{"compound": "LaAuZn₂Ga", "space_group": "I4̄m2", "method": "PBEsol", "lowest zone-center optical phonon frequency (negative if imaginary) [cm-1]": 45.09}